DFT results

According to r2SCAN molecular dynamics, one impact of a neutral 5 eV Cl atom on rearranged amorphous Si3N4 with NH2 and NH groups (incident along the normal, on a line that passes 1.12 Å from N 4.2 Å below the top and 0.41 Å from Si 5.2 Å below the top, slab at 0 K) (remark: one trajectory, not a mean; a learned potential made the glass) has a greatest recoil energy of any of the slab's H atoms of 0.11 eV.